Calculations on Pd3Te (No. 225) with r2SCAN yield a formation energy of -0.22 eV per atom.

With r2SCAN, we obtain for Pa9SrO20 (No. 2) a formation energy of -3.86 eV per atom.